First-principles data

With r2SCAN meta-GGA, we obtain for an O atom (bonded to 1 In and 2 Ga; 3.36 Å from the defect) at an O vacancy holding one H (charge -1; as H on metal; the missing O was bonded to 2 In, 1 Ga and 1 Zn; nearest metals Zn at 1.8 Å, Ga at 1.9 Å, In at 2.0 Å, In at 2.6 Å and In at 3.8 Å) in underdense amorphous InGaZnO<sub>4</sub> of density 5.24 g/cm³ (remark: such values missed their lab check; a learned potential made the glass; it may ionize in a larger cell; metals trap two of the electrons, and in HSE06 such forms are almost never as stable as charge +1) a quadrupole coupling C_Q of ¹⁷O of 5.96 MHz and a field-gradient asymmetry η of 0.04.